Calculated properties

MoSi$_{2}$ thermal ALD using MoOCl$_{4}$ first, SiHCl$_{3}$ second and H$_{2}$ third, on the Mo/Si-terminated tetragonal MoSi$_{2}$(110) substrate, doses: 10 Pa for 2 s then 100 Pa for 10 s then 100 Pa for 10 s, with 5 s purges | a mean-field microkinetic model on RPBE//rev-vdW-DF2 (worse than guessing on published processes) (remark: this model missed its lab check; some by-products' volatility is assumed; etching; that may be false, as this functional puts deposition too far uphill; the amount may depend on the film's assumed reach; etching may be this functional's error) | net GPC (Mo, 300 °C): -0.22 atoms/nm² | net GPC (Si, 300 °C): -0.43 atoms/nm² | net GPC (Mo, 400 °C): -2.0 atoms/nm² | net GPC (Si, 400 °C): -4.1 atoms/nm²
thermal ALD of Mo on Mo(111) using MoO$_{2}$I$_{2}$ and SiH$_{4}$, doses: 10 Pa for 2 s then 100 Pa for 10 s, with 5 s purges | a mean-field microkinetic model on rev-vdW-DF2 (worse than guessing on published processes) (remark: this model missed its lab check; a real surface may go on oxidising; no growth of Mo, with solid SiO2 favoured; that may be false, as this functional puts deposition too far uphill) | net GPC (Mo, 100 °C): 0.00 atoms/nm² | net GPC (Mo, 200 °C): 0.00 atoms/nm²